hexagonal Mo2Hf in No. 194 by r²SCAN, from the optical spectrum → plasma energy of the free electrons 4.34 eV